Simulation summary

crystal & symmetry & system & observed & theory & result \\
\hline
zinc-blende BP & F-43m & +3.38% shear strain between [110] and [001] & - & PBEsol & mean nearest-neighbour (NN) spacing 1.938 Å; minimum first-shell distance around B 1.938 Å; d_max from B to its first coordination shell 1.978 Å \\
NaLi2Bi & Fm-3m, no. 225 & - & - & PBEsol & crystal density 4.923 g/cm^3; mean nearest-neighbour (NN) spacing 2.997 Å; unit-cell edge length a 6.922 Å; average Bi-site bond length (8 nearest neighbors) 2.997 Å \\
defect chalcopyrite HgIn2Te4 & - & - & band gap 0.86 eV (defect chalcopyrite (uncertain), 298 K) & HSE06@PBE & calculated Eg 1.16 eV \\
Ti2YN & P63/mmc, no. 194 & on the lattice of Ti2InN & - & PBE & density of states within about 0.2 eV of the Fermi energy 1.050 states/eV per atom \\